a-InGaZnO4 cooled at a rate of 3 × 10¹² K/s, Ga atom (bonded to 4 O; 3.67 Å from the defect) at an O vacancy (charge +2; the missing O was bonded to 2 In, 1 Ga and 1 Zn; nearest metals In at 2.0 Å, Zn at 2.1 Å, Ga at 2.3 Å, In at 2.8 Å and In at 2.8 Å); r2SCAN (remark: not checked against measurements; a learned potential made the glass; includes a lasting rearrangement of the glass; without the cell's charged background, about 0.2 eV higher per unit of positive charge; with the core hole its sign may differ); initial-state ΔBE(Ga 1s) vs. the Ga mean in the defect-free film: 0.20 eV; initial-state Ga 1s core-level shift (CLS) from the same atom's binding energy in the pristine structure: 0.11 eV